Simulation summary

According to HSE06 hybrid DFT, B1 C4 N4 Rb1 (I41/a) has a calculated bandgap of 7.75 eV.

At the r2SCAN+rVV10 level, In1 S3 Si1 (P1) shows a calculated bandgap of 2.99 eV.